DFT-PBEsol gives CuAgZnSiTe<sub>4</sub> in I-4 a transverse acoustic velocity v<sub>T</sub> in polycrystalline form of 1.900 km s⁻¹ and an elastic-constant Debye temperature T<sub>D</sub> of 210.2 K. DFT (LDA) predicts that Al<sub>2</sub>In<sub>2</sub>BiAsSb<sub>2</sub> in Fmm2 has a computed energy gap of 0.16 eV. MS-PBEl predicts that tetragonal CdSrO₂ in #123 has a formation energy per atom of -1.67 eV atom⁻¹. DFT-r2SCAN gives Ca2GeSiN4 in I-4 a conduction-band effective mass of 0.36 mₑ. BEEF-vdW predicts that Ti5Pd in Cmmm (+3% uniaxial strain along [100]) has a volume of 16.7 Å^3/atom. DFT-HSE06 gives Cu<sub>2</sub>ZnGeTe<sub>3</sub>S in Cm (under uniaxial strain of +2.4% in the [010] direction) a computed direct band gap of 0.592 eV. SevenNet-0 (machine-learned potential) gives WAl in Fd-3m (remark: without LO-TO splitting) a maximum zone-center phonon frequency (no LO-TO splitting) of 264 cm⁻¹. DFT-HSE06 predicts that α-silver gallium oxide (under uniaxial strain of +1% in the [11-20] direction) has a computed direct band gap of 3.427 eV, an E<sub>strained</sub> − E<sub>unstrained</sub> of 0.773 meV atom⁻¹ and a longitudinal stress in uniaxial tension (+) or compression (−) of 2.035 GPa. When unstrained AgGaO2 (β, Pna21) is measured, the band gap is 2.1 eV. DFT-HSE06 predicts that GeNb<sub>3</sub>C<sub>3</sub>Sn in Amm2 has a lowest q = 0 optical phonon frequency ν<sub>opt</sub> (minus sign if imaginary) of 77.41 cm⁻¹. DFT-HSE06 predicts that NaAlSe<sub>2</sub> in C2/c has an a of 8.751 angstrom, a cell parameter along the b axis of 9.353 angstrom, a c-axis lattice parameter of 6.229 angstrom, a density of 3.370 g/cm^3, a mean nearest-neighbour (NN) spacing of 2.536 angstrom and a lattice parameter β (conventional cell) of 126.5 °. DFT-r2SCAN predicts that V<sub>2</sub>SiMoC<sub>4</sub> in P3m1 (-1.5% equibiaxial strain in (0001), other strain components zero) has a mean nearest-neighbour (NN) spacing of 1.898 angstrom, a d<sub>min</sub>(V–first shell) of 1.872 angstrom and a maximum first-shell bond length around vanadium of 2.010 angstrom. PBEsol+U predicts that Gd<sub>3</sub>Sc<sub>3</sub>TeO<sub>12</sub> in R3 (remark: doubtful: it includes the strain energy of another functional's geometry) has an alloy formation enthalpy from the R-3 parent compounds Gd<sub>6</sub>TeO<sub>12</sub> and Sc<sub>6</sub>TeO<sub>12</sub> of 23.39 meV atom⁻¹.